Computed values

Task: estimate the LAK on r2SCAN geometries result for an O atom (bonded to 3 Ga; 3.79 Å from the defect) at an O vacancy (charge +2; the missing O was bonded to 4 Ga; nearest metals Ga at 2.1 Å, Ga at 2.1 Å, Ga at 2.1 Å, Ga at 2.2 Å and Ga at 3.3 Å) in amorphous In-Ga-O with In:Ga = 1:2 (remark: such values missed their lab check; a learned potential made the glass).
Answer: quadrupole coupling C_Q of ¹⁷O 5.68 MHz

Task: estimate the HSE06 on r2SCAN geometries result for an O atom (bonded to 1 In and 3 Zn; 2.76 Å from the defect) at interstitial H (charge +1; as a hydroxyl; nearest metals Zn at 2.4 Å, Zn at 2.5 Å, Zn at 2.6 Å, In at 2.7 Å and Zn at 2.9 Å) in amorphous InGaZnO4 (a-InGaZnO4) (remark: such values missed their lab check; a learned potential made the glass; includes a lasting rearrangement of the glass).
Answer: quadrupole coupling C_Q of ¹⁷O 2.27 MHz

Q: What does r²SCAN give for an O atom (bonded to 4 In; 3.52 Å from the defect) at interstitial H (charge +1; as a hydroxyl; nearest metals In at 2.5 Å, In at 2.6 Å, In at 2.8 Å, In at 2.9 Å and In at 2.9 Å) in a-In–Ga–Zn–O with cation ratio In:Ga:Zn = 10:1:1 (remark: such values missed their lab check; a learned potential made the glass; the structure isn't a minimum in HSE06; includes a lasting rearrangement of the glass)?
A: The quadrupole coupling C_Q of ¹⁷O is 3.00 MHz and the field-gradient asymmetry η is 0.84.

Q: What does r²SCAN give for an O atom (bonded to 1 In and 3 Ga at 1.85 to 2.36 Å) in a-In–Ga–Zn–O with cation ratio In:Ga:Zn = 2:2:1 (defect-free, melt-quenched sample 5) (remark: such values missed their lab check; a learned potential made the glass)?
A: The quadrupole coupling C_Q of ¹⁷O is 2.94 MHz and the field-gradient asymmetry η is 0.70.

Task: estimate the LAK on r2SCAN geometries result for an O atom (bonded to 4 In; 3.35 Å from the defect) at an O vacancy (charge +2; the missing O was bonded to 4 In and 1 Ga; nearest metals Ga at 2.2 Å, In at 2.2 Å, In at 2.4 Å, In at 2.5 Å and In at 2.6 Å) in amorphous In-Ga oxide (In:Ga = 3:1) (remark: such values missed their lab check; a learned potential made the glass; includes a lasting rearrangement of the glass).
Answer: quadrupole coupling C_Q of ¹⁷O -1.75 MHz

Q: What does LAK on r2SCAN geometries give for an O atom (bonded to 1 In and 2 Ga at 1.86 to 2.21 Å) in a-In–Ga–Zn–O with cation ratio In:Ga:Zn = 2:3:1 (defect-free, melt-quenched sample 2) (remark: such values missed their lab check; a learned potential made the glass)?
A: The quadrupole coupling C_Q of ¹⁷O is 4.41 MHz.

Task: estimate the r²SCAN result for an O atom (bonded to 2 In and 2 Zn; 3.51 Å from the defect) at an O vacancy (charge 0; the missing O was bonded to 2 In and 2 Zn; nearest metals In at 2.0 Å, Zn at 2.0 Å, Zn at 2.1 Å, In at 2.4 Å and Zn at 3.4 Å) in amorphous In-Zn-O with In:Zn = 1:2 (remark: such values missed their lab check; a learned potential made the glass; it may ionize in a larger cell).
Answer: quadrupole coupling C_Q of ¹⁷O 2.06 MHz and field-gradient asymmetry η 0.47

Task: estimate the LAK on r2SCAN geometries result for an O atom (bonded to 2 In and 1 Zn; 3.30 Å from the defect) at interstitial H (charge -1; as H on metal; nearest metals Zn at 1.7 Å, In at 1.9 Å, Zn at 2.5 Å, Zn at 3.2 Å and In at 3.3 Å) in amorphous In-Zn-O with In:Zn = 1:1 (remark: such values missed their lab check; a learned potential made the glass; usually not the lowest form at this charge).
Answer: quadrupole coupling C_Q of ¹⁷O 5.10 MHz